Compound & Symmetry & Functional & Remark & Result & measured \\
\hline
BiZrO$_{4}$ & P$\bar{1}$, #2 & HSE06, with r²SCAN's spin-orbit correction & - & calculated photodiode band gap 2.26 eV & - \\
LiGaTeS & Pna2$_{1}$, #33 & DFT-HSE06 & - & calculated E$_{g}$ 3.24 eV & - \\
CaRhBi & Pnma, #62 & DFT-PBEsol & - & formation energy from the elements -0.58 eV/atom & - \\
(100)-oriented SrPo surface & Fm$\bar{3}$m, #225 & DFT-r2SCAN & - & ionization energy 4.56 eV & - \\
Zr$_{3}$Cu$_{4}$Ge$_{4}$ & Immm, #71 & DFT-r2SCAN & - & calculated E$_{g}$ 0.00 eV & - \\
CuAl$_{3}$As$_{2}$Se$_{2}$ & P$\bar{4}$m2, #115 & DFT-HSE06 & - & valence-band N$_{v}$*K* at the HSE06 level 1.0; m$_{h}$* in the lightest direction (HSE06) 0.70 m_e; HSE06 hole effective mass along the heaviest direction 1.12 m_e; min[E$_{VB1}$(k) − E$_{VB2}$(k)] for the top two valence bands near the VBM (HSE06) 0.06 eV; assured hole Fermi surface complexity factor (HSE06) 1.0; assured hole density-of-states effective mass (HSE06) 0.79 m_e & - \\
Th2CoC & Cmcm & DFT-r2SCAN & - & elastic shear modulus 49 GPa; elastic modulus 129 GPa & - \\
(131)-oriented Sc$_{5}$Si$_{6}$ surface & Cmmm, #65 & DFT-r2SCAN & - & surface energy γ 1.17 J/m^2 & - \\
InAlSb2 & R3m & DFT-r2SCAN & - & formation energy from the elements -0.24 eV/atom & - \\
TiV$_{2}$O$_{4}$ & Fd$\bar{3}$m, #227 & HSE06, on the structure from r²SCAN+U & - & high-frequency dielectric constant 5.96 & - \\
Cu$_{2}$ZnSiTe$_{2}$Se$_{2}$ & Fmm2, #42 & DFT-HSE06 & - & calculated E$_{g}$ 0.92 eV & - \\
Ag3V2O8 & P-1 & r²SCAN+U & - & largest atomic magnetic moment 0.40 μ_B; magnetic polarization J 0.00 T; E(lowest non-FM order) − E(FM) -24 meV per magnetic atom & - \\
CaNiGe2O6 & C2/c & r²SCAN+U & without scattering by spins & κ$_{ph}$,a (300 K, r2SCAN+U BTE) 5.35 W/(m·K); κ$_{lat}$,b (300 K, BTE, r²SCAN+U) 4.61 W/(m·K); phonon thermal conductivity in the c direction at room temperature from the BTE with r2SCAN+U force constants 7.16 W/(m·K); maximum directional κ$_{L}$ at room temperature from the r2SCAN+U phonon Boltzmann transport equation 7.38 W/(m·K); κ$_{l}$,avg (300 K, isotopically pure, BTE, r²SCAN+U) 5.83 W/(m·K) & - \\
ZrIrSn & P$\bar{6}$2m, #189 & DFT-r2SCAN & - & density ρ 11.54 g/cm³; formation energy with respect to competing phases 18 meV per atom; E$_{coh}$ 6.14 eV/atom; DOS at the Fermi level 0.15 per eV per atom & - \\
Rb$_{2}$Au$_{3}$Pb & Pmma, #51 & DFT-r2SCAN & - & lowest principal value of ρ$_{e}$-ph at room temperature from the r2SCAN functional 76.90 uOhm cm; ρ$_{max}$/ρ$_{min}$ over crystal directions in r2SCAN 1.60; ρ$_{ph}$(77 K) from Ziman's formula with r2SCAN 24.19 uOhm cm; temperature coefficient of resistivity (TCR) due to electron-phonon scattering at room temperature, calculated with r2SCAN 0.337 % per K; Drude relaxation time at room temperature (r2SCAN) 6.0 fs; r2SCAN plasma frequency 2.84 eV & - \\
K$_{4}$P$_{2}$O$_{7}$ & P6$_{3}$/mmc, #194 & DD-r²SCANH & - & E$_{g}$^dir − E$_{g}$ (DD-r2SCANH) 0.00 eV & - \\
NbMo$_{2}$O$_{6}$ & P4$_{2}$/mnm, #136 & DFT-r2SCAN & - & formation energy from the elements -2.30 eV/atom & - \\
LiEuSn & Pnma, #62 & DFT-r2SCAN & - & B$_{0}$ 35 GPa & - \\
(11$\bar{2}$0)-oriented hexagonal HoInO$_{3}$ surface & - & r²SCAN+rVV10 & - & surface energy γ 1.23 J/m^2 & - \\
antiperovskite Mn$_{4}$N & Pm$\bar{3}$m, #221 & DFT-r2SCAN & - & formation energy from the elements -0.31 eV/atom & formation enthalpy -30.3 kcal/mol (ε, 298.15 K, combustion calorimetry) \\
In7AlAs8 & F-43m & r²SCAN+rVV10 & - & density ρ 5.42 g/cm³; formation energy with respect to competing phases 8 meV per atom; E$_{coh}$ 3.31 eV/atom & - \\
Al3BP4 & P-43m & DFT-r2SCAN & - & formation energy from the elements -0.51 eV/atom & - \\
LaSnO & P4/nmm, #129 & r²SCAN+rVV10 & - & elastic shear modulus 35 GPa; elastic modulus 90 GPa & - \\
RbSF$_{5}$ & Pnma, #62 & r²SCAN+rVV10 & - & calculated E$_{g}$ 5.28 eV & - \\
Ca$_{2}$SnO$_{4}$ & Pbam, #55 & r²SCAN with independent particles and HSE06's gap, at 589 nm & - & optical birefringence at λ = 589 nm (provided ħω is below the direct bandgap) 0.036; refractive index at 589 nm (for photon energies below the direct gap) 1.89 & - \\
Th$_{2}$SbN$_{2}$ & I4/mmm, #139 & DFT-r2SCAN & - & density ρ 8.94 g/cm³; formation energy with respect to competing phases -28 meV per atom; E$_{coh}$ 6.55 eV/atom; DOS at the Fermi level 0.18 per eV per atom & density 9.17 g/cm³ (U2N2Sb type, X-ray density) \\
K$_{3}$Ag$_{2}$ & C2/c, #15 & r²SCAN+rVV10 & - & formation energy from the elements 0.11 eV/atom & - \\
MnAu$_{3}$Al & P2$_{1}$/m, #11 & DFT-r2SCAN & - & largest atomic magnetic moment 4.14 μ_B; magnetic polarization J 0.00 T; Fermi-level spin polarization magnitude 0.00 %; E(lowest non-FM order) − E(FM) -16 meV per magnetic atom & - \\
(10$\bar{1}$1)-oriented BaCa$_{2}$Sb$_{2}$ surface & P$\bar{3}$m1, #164 & r²SCAN+rVV10 & - & ionization energy 3.67 eV & - \\
AlAs & - & a model fitted to full electron-phonon transport (PBEsol, on bands fitted to HSE06's, with spin-orbit coupling) & - & maximum power factor S²σ with holes as carriers 17 μW/(cm K²) & - \\
CsCdAsO4 & P21/m & DFT-HSE06 & - & calculated E$_{g}$ 4.38 eV & - \\
Li$_{4}$PbMnO$_{6}$ & C2/c, #15 & r²SCAN+U & - & density ρ 5.53 g/cm³; formation energy with respect to competing phases 31 meV per atom & - \\